## initially clean Mo(110) with 7.2 Br atoms added per nm², recoil ejection of MoBr2 from the surface, kick along the outward normal to the group MoBr2 as a whole with ligands that it shared with its neighbours, which has 10 Mo-Mo and 4 Br-Mo bonds to the surface and whose Mo lies 2.08 Å below the highest atom, 0.84 nm² cell at 0 K
r2SCAN molecular dynamics results
remark: not checked against measurements
estimated residual outward kinetic energy of MoBr2 after escape, for a recoil energy of 9.642 eV: 0.24 eV
estimated residual outward kinetic energy of MoBr2 after escape, for a recoil energy of 13.57 eV: 4.16 eV